With SCAN, we obtain for ordered Sc0.25Ga0.25Al0.5N (space group No. 111) an orientationally averaged effective hole mass (harmonic average) of 2.348 m₀.

With r²SCAN+rVV10, we obtain for Fr2NbOF5 (space group No. 107) (remark: doubtful) an orientationally averaged effective hole mass (harmonic average) of 2.779 m₀.

With PBEsol, we obtain for Y2SSeH2 (space group No. 164) an orientationally averaged effective hole mass (harmonic average) of 0.204 m₀, a Hill shear modulus of 72.89 GPa, a Young's modulus (Voigt–Reuss–Hill average) of 173.6 GPa, an elastic stiffness coefficient c11 of 194.7 GPa and an elastic stiffness coefficient c12 of 50.18 GPa.

Calculations on K2AcYSe4 (space group No. 10) with r2SCAN yield an orientationally averaged effective hole mass (harmonic average) of 0.571 m₀.